Calculated properties

Formula, Space group, Functional, Shear modulus [GPa], Young's modulus [GPa]
iron aluminum oxide (FeAl3O6), "P-6m2, no. 187", r2SCAN+rVV10, 93, 246